LiPd5P (space group P4/mmm, tetragonal) by DFT-PBEsol => 300 K nanowire resistivity for a square cross section 8 nm on a side 22.7 μΩ·cm
BaSr3Pt2 (space group R3m) by DFT-PBEsol => 300 K nanowire resistivity for a square cross section 8 nm on a side 70.1 μΩ·cm
Sc3Ru3SiAs2 (space group P-62m, hexagonal) by DFT-PBEsol => 300 K nanowire resistivity for a square cross section 8 nm on a side 9.1 μΩ·cm
CaNiAsH2 (space group P-6m2, hexagonal) by DFT-PBEsol => 300 K nanowire resistivity for a square cross section 8 nm on a side 29.8 μΩ·cm
MgRuGe (space group I4mm, tetragonal) by DFT-PBEsol => 300 K nanowire resistivity for a square cross section 8 nm on a side 97.1 μΩ·cm
Li3IrPd2 (space group P-3m1, trigonal) by DFT-PBEsol => 300 K nanowire resistivity for a square cross section 8 nm on a side 8.3 μΩ·cm
LaThB2N2 (space group Amm2) by DFT-PBEsol => 300 K nanowire resistivity for a square cross section 8 nm on a side 15.7 μΩ·cm
Ti4CdInC2 (space group P-6m2, hexagonal) by DFT-PBEsol => 300 K nanowire resistivity for a square cross section 8 nm on a side 17.7 μΩ·cm
Ba2GaSi3 (space group P3m1, trigonal) by DFT-PBEsol => 300 K nanowire resistivity for a square cross section 8 nm on a side 61.2 μΩ·cm
Sc2AsTe (space group P63/mmc, hexagonal) by DFT-PBEsol => 300 K nanowire resistivity for a square cross section 8 nm on a side 29.1 μΩ·cm
Ac4Sb3Br (space group Pm-3m, cubic) by DFT-PBEsol => 300 K nanowire resistivity for a square cross section 8 nm on a side 64.9 μΩ·cm
L12 ZrAl3 (space group Pm-3m) by DFT-PBEsol => 300 K nanowire resistivity for a square cross section 8 nm on a side 20.8 μΩ·cm
SrLuS2 (space group R-3m, rhombohedral) by DFT-PBEsol => 300 K nanowire resistivity for a square cross section 8 nm on a side 36.6 μΩ·cm
MgCuGe (space group P4/nmm, tetragonal) by DFT-PBEsol => 300 K nanowire resistivity for a square cross section 8 nm on a side 19.4 μΩ·cm
LiPdH (space group P4/mmm, tetragonal) by DFT-PBEsol => 300 K nanowire resistivity for a square cross section 8 nm on a side 7.9 μΩ·cm
Ca2Pt (space group Fm-3m, cubic) by DFT-PBEsol => 300 K nanowire resistivity for a square cross section 8 nm on a side 52.8 μΩ·cm
beta-NiAs2 by DFT-PBEsol => 300 K nanowire resistivity for a square cross section 8 nm on a side 27.0 μΩ·cm
Os2Au3Al3 (space group P4/mmm, tetragonal) by DFT-PBEsol => 300 K nanowire resistivity for a square cross section 8 nm on a side 19.0 μΩ·cm
NiPtZn2 (space group P4/mmm) by DFT-PBEsol => 300 K nanowire resistivity for a square cross section 8 nm on a side 13.9 μΩ·cm
BaIn4 (space group I4/mmm, tetragonal) by DFT-PBEsol => 300 K nanowire resistivity for a square cross section 8 nm on a side 54.7 μΩ·cm
NaPdH (space group P-6m2, hexagonal) by DFT-PBEsol => 300 K nanowire resistivity for a square cross section 8 nm on a side 25.0 μΩ·cm
LuYSb2 (space group P4/mmm, tetragonal) by DFT-PBEsol => 300 K nanowire resistivity for a square cross section 8 nm on a side 54.7 μΩ·cm
ZrNi2Si2 (space group I4/mmm, tetragonal) by DFT-PBEsol => 300 K nanowire resistivity for a square cross section 8 nm on a side 16.6 μΩ·cm
Nb2Zn3Ga3 (space group R-3m) by DFT-PBEsol => 300 K nanowire resistivity for a square cross section 8 nm on a side 31.4 μΩ·cm
LiSr2Pd2 (space group Immm, orthorhombic) by DFT-PBEsol => 300 K nanowire resistivity for a square cross section 8 nm on a side 17.4 μΩ·cm
Sc3CS2 (space group P-3m1, trigonal) by DFT-PBEsol => 300 K nanowire resistivity for a square cross section 8 nm on a side 40.8 μΩ·cm
hexagonal RhB by DFT-PBEsol => 300 K nanowire resistivity for a square cross section 8 nm on a side 16.7 μΩ·cm
Pt2CuAg (space group P-3m1) by DFT-PBEsol => 300 K nanowire resistivity for a square cross section 8 nm on a side 9.0 μΩ·cm
BaNi2Ge (space group P63/mmc, hexagonal) by DFT-PBEsol => 300 K nanowire resistivity for a square cross section 8 nm on a side 21.0 μΩ·cm
Ti4InC3 (space group R-3m, rhombohedral) by DFT-PBEsol => 300 K nanowire resistivity for a square cross section 8 nm on a side 30.4 μΩ·cm